MoSSe, sheet by vdW-DF-C09 => hole effective mass (harmonic mean over directions) 0.672 m_e
Zr2SrBaO6 [P4/mmm, tetragonal] by r2SCAN+rVV10 (remark: doubtful) => hole effective mass (harmonic mean over directions) 1.267 m_e
Ag6MgCl8 [Fm-3m, cubic] by PBEsol => hole effective mass (harmonic mean over directions) 0.657 m_e, GH 8.33 GPa, modulus of elasticity (Hill average) 23.61 GPa, second-order elastic constant C11 65.14 GPa, second-order elastic constant C12 38.19 GPa
Sc2GaAlO6 [P-6m2] by RPBE => hole effective mass (harmonic mean over directions) 1.176 m_e
SnSiGeO6 [P1, triclinic], under biaxial strain of -4.5% in the (001) plane, other dimensions fixed by r2SCAN+rVV10 (remark: doubtful) => hole effective mass (harmonic mean over directions) 4.547 m_e
SnHfSr2O6 [P4/m, tetragonal] by PBEsol => hole effective mass (harmonic mean over directions) 1.136 m_e
Cu2InAlTe4 [I-4], -2.4% uniaxial strain along [110] by LDA => hole effective mass (harmonic mean over directions) 0.113 m_e
Al4Ga3PAs6 [Cm, monoclinic] by WC => hole effective mass (harmonic mean over directions) 0.167 m_e